Computed values

Ca4SnGeP4 (Cm, #8) | PBEsol+D3(BJ) (remark: doubtful: it includes the strain energy of another functional's geometry) | E_mix (ref. Ca2GeP2 and Ca2SnP2, both Cmc21) 6.218 meV/atom